First-principles data

[PBEsol] TiPdPtIn (F-43m) (remark: without LO-TO splitting): maximum zone-center phonon frequency (no LO-TO splitting) = 184 1/cm
[PBEsol] Ti4Pt4GeSi3 (No. 121) (remark: without LO-TO splitting): maximum zone-center phonon frequency (no LO-TO splitting) = 366 1/cm
[r2SCAN] Ca2BiBr (No. 166), ε = +2% along [0001], all other strain components zero (remark: without LO-TO splitting): maximum zone-center phonon frequency (no LO-TO splitting) = 199 1/cm
[r2SCAN] CrB-type zirconium monosilicide (remark: without LO-TO splitting): maximum zone-center phonon frequency (no LO-TO splitting) = 400 1/cm
[r2SCAN] ordered Hf0.5Zr0.5O2 (No. 119) (remark: without LO-TO splitting): maximum zone-center phonon frequency (no LO-TO splitting) = 637 1/cm
[PBEsol] ordered Ta5Mo0.5W0.5 (No. 12), ε_biax = +1.5% in the (001) plane, all other strains zero (remark: without LO-TO splitting): maximum zone-center phonon frequency (no LO-TO splitting) = 193 1/cm
[PBEsol] Th2N2Se (No. 164), ε = +2% along [1-100], all other strain components zero (remark: without LO-TO splitting): maximum zone-center phonon frequency (no LO-TO splitting) = 486 1/cm
[PET-OMAD-S (machine-learned potential)] Mg5ZnSe2Te4 (No. 156) (remark: without LO-TO splitting): maximum zone-center phonon frequency (no LO-TO splitting) = 307 1/cm
[PET-MAD-S 1.6 (machine-learned potential)] Ba4SeS2Te (No. 47) (remark: without LO-TO splitting): maximum zone-center phonon frequency (no LO-TO splitting) = 201 1/cm
[PET-MAD-S 1.6 (machine-learned potential)] Mo2InC (R3m) (remark: without LO-TO splitting): maximum zone-center phonon frequency (no LO-TO splitting) = 569 1/cm
[HSE06] Cd4Pb2Se3STe2 (No. 5) (remark: without LO-TO splitting): maximum zone-center phonon frequency (no LO-TO splitting) = 246 1/cm
[PBEsol] InAl2NSb2 (Cm) (remark: without LO-TO splitting): maximum zone-center phonon frequency (no LO-TO splitting) = 781 1/cm
[r2SCAN] vanadium digermanide (VGe2) (No. 139), shear strain of +5.4% between the [001] and [110] directions (remark: without LO-TO splitting): maximum zone-center phonon frequency (no LO-TO splitting) = 262 1/cm
[HSE06] InB3Sb2As2 (No. 38), ε_biax = -4.5% in the (001) plane, all other strains zero (remark: without LO-TO splitting): maximum zone-center phonon frequency (no LO-TO splitting) = 673 1/cm
[r2SCAN] Ca4N2ClI (No. 187), ε = -3% along [11-20], all other strain components zero (remark: without LO-TO splitting): maximum zone-center phonon frequency (no LO-TO splitting) = 513 1/cm
[SevenNet-0 (machine-learned potential)] SrCaAu2Ga2 (No. 164) (remark: without LO-TO splitting): maximum zone-center phonon frequency (no LO-TO splitting) = 174 1/cm
[rigid-ion Morse (force field)] Ba3Sc4O9 (No. 148) (remark: without LO-TO splitting): maximum zone-center phonon frequency (no LO-TO splitting) = 835 1/cm
[PBEsol] Rh5CuAl4 (No. 123) (remark: without LO-TO splitting): maximum zone-center phonon frequency (no LO-TO splitting) = 406 1/cm
[SOGGA11] In4GaP3Sb2 (No. 160), at 8 GPa (remark: without LO-TO splitting): maximum zone-center phonon frequency (no LO-TO splitting) = 349 1/cm
[r²SCAN+D4] orthorhombic lanthanum gallate (No. 62), under biaxial strain of +1.5% in the (001) plane (remark: without LO-TO splitting): maximum zone-center phonon frequency (no LO-TO splitting) = 691 1/cm
[PET-OMat-S (machine-learned potential)] Cd3HgS2Se2 (R3m), +2.25% shear strain between [0001] and [11-20] (remark: without LO-TO splitting): maximum zone-center phonon frequency (no LO-TO splitting) = 262 1/cm
[PET-MAD-S 1.6 (machine-learned potential)] NbWGeC3 (P3m1) (remark: without LO-TO splitting): maximum zone-center phonon frequency (no LO-TO splitting) = 705 1/cm
[BEEF-vdW] MoSi2-type Zr2Pd (remark: without LO-TO splitting): maximum zone-center phonon frequency (no LO-TO splitting) = 222 1/cm
[r2SCAN] InGaAlBN4 (No. 82) (remark: without LO-TO splitting): maximum zone-center phonon frequency (no LO-TO splitting) = 757 1/cm